Calculated properties

1. honeycomb layered Na3SbCo2O6(010) surface, 9.1 Å thick film: DFT (r2SCAN) ionization potential 3.80 eV
2. ScBiO3(100) surface in Pnma, 8.8 Å thick film: r2SCAN+D3(BJ) ionization potential 5.69 eV
3. CaBe2N2 in I4/mcm, (100) surface, 5.5 Å film: TASK ionization potential 4.56 eV
4. Mg2Cd3SeTe4(11-20) surface in R3m, 9.0 Å thick film: hybrid DFT (HSE06) ionization potential 6.07 eV
5. Na2CdSiSe4 in I-42m, (001) surface, 9.9 Å film: r2SCAN+rVV10 ionization potential 5.83 eV
6. YSc4N5 in I4/m, (100) surface, 14.4 Å film: DFT-LDA ionization potential 3.83 eV
7. Ac2S2Te(11-20) surface in P-3m1, 7.3 Å thick film: HISS ionization potential 4.69 eV
8. GaAl3P2Sb2(010) surface in Cm, 6.2 Å thick film: r2SCAN+D3(BJ) ionization potential 5.47 eV
9. InGaAsSb(010) surface in Cm, 10.8 Å thick film: DFT (r2SCAN) ionization potential 4.92 eV
10. K2NaNbSe4(100) surface in I-42m, 12.0 Å thick film: DFT (r2SCAN) ionization potential 5.86 eV
11. InNbO3, neutral Nb vacancy in a sheet, 30-atom cell: hybrid DFT (HSE06) (remark: doubtful) ionization potential 6.17 eV
12. CsHO(100) surface in Pnma, 8.8 Å thick film: hybrid DFT (HSE06) ionization potential 4.58 eV
13. CsTlF2(001) surface in C2/m, 10.8 Å thick film: DFT-LDA ionization potential 5.64 eV
14. KCuSe(11-20) surface in P63/mmc, 8.2 Å thick film: TASK ionization potential 3.56 eV
15. HMnCl3, Cu substituting for Mn in a sheet, 1 in 6: DFT (r2SCAN) (remark: not the ground state; doubtful) ionization potential 6.44 eV
16. Mg2MnCl6, substitutional O on the Cl site (O_Cl) (next to 1 Mg and 2 Mn) in a sheet, 1 of 18 replaced: r2SCAN+rVV10 (remark: doubtful) ionization potential 6.52 eV